Calculated properties

r2SCAN+rVV10 shifted to the HSE06 gap gives Cs2TiCl2F4 [No. 12] a RI (long-wavelength limit) of 1.66, an ion-clamped dielectric constant of 2.76, an index of refraction at 589 nm of 1.69, an optical birefringence (λ → ∞) of 0.124, a birefringence at a wavelength of 589 nm of 0.145 and an Abbe number Vd of 34.